crystal & symmetry & case & theory & remark & result \\
\hline
amorphous In-Ga-Zn oxide (In:Ga:Zn = 2:1:3) & - & O atom (neighbours Zn at 1.99 Å (which has 4 O), Zn at 2.01 Å (4 O), In at 2.13 Å (6 O), In at 2.24 Å (5 O); 3.48 Å from the defect) at an O vacancy with one H 2.1 Å away (charge 0; as H on metal; the missing O was bonded to 2 In, 1 Ga and 1 Zn; the metals nearest to the vacant site are In at 1.7 Å, In at 1.8 Å, Ga at 2.5 Å, Zn at 2.6 Å and Zn at 3.2 Å) & LAK on r²SCAN geometries & a learned potential made the glass; this form is never the stable one in HSE06 & net s spin on the atom (in its PAW sphere) 0.003 electrons; net p spin on the atom (in its PAW sphere) 0.049 electrons \\
β-Si3N4(0001) with 6.0 NH2/nm² and 6.0 NH/nm² & - & band of the twist of NH2 bonded to two Si (mixed with the Mo-N stretch of N bonded to Mo and Si; one mode per cell) at the reacting site after the step N-H* + MoF6 → N-MoF5* + HF, cell area 1.5 nm² & DFT (PBEsol) & such values missed their lab check in r2SCAN+rVV10; other bonds also changed, which the equation doesn't show; the product may have lower forms & harmonic wavenumber 1132 cm-1 \\
gaseous AlH2(nBu) & - & name: butyldihydridoaluminium & binary-encounter-Bethe (BEB) theory on G0W0 levels//ωB97X-D3(BJ) & this method missed its lab check & peak total electron-impact ionization cross section 15.8 Å² \\
amorphous InGaZnO_x (In/Ga/Zn molar ratio 1/3/6) & - & O atom (bonded to 1 In and 3 Zn; 3.08 Å from the defect) at an O vacancy with one H 3.6 Å away (charge -1; as H on metal; the missing O was bonded to 4 Zn; the metals nearest to the vacant site are Zn at 1.6 Å, In at 1.6 Å, Zn at 1.9 Å, Zn at 3.3 Å and Zn at 3.5 Å) & HSE06 on r²SCAN geometries & such values missed their lab check; a learned potential made the glass; metals trap two of the electrons, and in HSE06 such forms are almost never as stable as charge +1; the sign means little, as η is near 1 & quadrupole coupling C_Q of ¹⁷O -1.37 MHz \\
single Sb atom adsorbed on Mg(0001) & - & - & r²SCAN+rVV10 & - & distance to the nearest Mg atom (at the easiest hop's saddle) 2.79 Å; height above the clean surface's outermost atom (at the easiest hop's saddle) 1.98 Å; magnitude of its Hirshfeld spin moment (at the easiest hop's saddle) 0.00 μB \\
amorphous Ga-Zn oxide (Ga:Zn = 1:2) & - & Ga atom (bonded to 4 O; 2.86 Å from the defect) at an O vacancy holding one H (charge -1; as H on metal; the missing O was bonded to 1 Ga and 2 Zn; nearest metals Zn at 1.5 Å, Ga at 1.6 Å, Zn at 1.9 Å, Ga at 3.2 Å and Zn at 3.2 Å) & r2SCAN meta-GGA & not checked against measurements; a learned potential made the glass; metals trap two of the electrons, and in HSE06 such forms are almost never as stable as charge +1; without the cell's charged background, about 0.2 eV higher per unit of positive charge; with the core hole its sign may differ & initial-state Ga 1s binding-energy shift (relative to its element's mean in the defect-free film) 0.26 eV; initial-state Ga 1s binding-energy shift (relative to the same atom without the defect) -0.09 eV \\
bare Si0.5Ge0.5(100), with buckled dimers (p(2×2)) & - & C atom (in C2H6N; bonded to 3 H and N; one of 2 alike) of reacted Sn(NMe2)4 (split into C6H18N3Sn (on Ge and Si) and C2H6N (on Si)), coverage 0.82 per nm² & r²SCAN+rVV10 & one random arrangement of the alloy; other products may be lower & shortest bond length C-H 1.09 Å; longest bond length C-H 1.10 Å; bond length C-N 1.46 Å; height above the adsorbate-free surface's top heavy atom 1.6 Å \\
V_N–F complex near the Si3N4/polar GaN interface & - & Ga-face GaN(0001)/Si3N4, interface no. 1, 1.4 Å on the GaN side & r2SCAN meta-GGA & one site in one model; a metastable level in HSE06; the same calculation in HSE06 missed its lab check & transition level above valence band of GaN (+2/+1) 2.33 eV; transition level above valence band of GaN (+1/0) 1.74 eV \\
diamond (110) (H-terminated apart from the reacting site) & - & reaction CH3* + H* → CH4(g) (recombinative desorption) at two bonded surface atoms (C-CH3 and C-H), 1.07 nm² surface cell & HSE06-D3(BJ)//r²SCAN+rVV10 & not checked against measurements & reaction energy (to the separated products) 2.15 eV; reaction energy (to the adsorbed products, before desorption) 1.99 eV; desorption energy of the gaseous product 0.16 eV \\
RhSi & Pnma & In migration by the vacancy mechanism, on Si's site, paired with a vacancy of Si, axes b < a < c & r2SCAN meta-GGA & - & Bader charge of In (at the transition state) 0.64 e; magnetic moment of In (at the transition state) 0 μB; relaxation volume (at the transition state) 7.6 Å³; shortest In-Si distance (at the transition state) 2.48 Å; shortest In-Rh distance (at the transition state) 2.50 Å \\
rhombohedral barium titanate & - & W_i defect & HSE06 hybrid DFT & a lower state may be missing; an unsure finite-size correction; the guest may have taken a host atom's site; this method missed its lab check on levels & zero phonon line (hole capture at charge +5) 2.22 eV; relaxation energy (hole capture at charge +5) 0.93 eV; emission peak if radiative (hole capture at charge +5) 1.29 eV; emission width at 300 K (hole capture at charge +5) 0.63 eV \\
zinc-blende aluminum antimonide & - & Fe_Al defect, defect conc. 1E20/cm³, zero charge, 5 unpaired e⁻ & r²SCAN + T-matrix and Boltzmann transport & this method missed its lab check; leaves out scattering by the defect's spin or reorientation & reduction of the lattice thermal conductivity at 300 K 41 %; added thermal resistivity at 300 K 11 m K/kW \\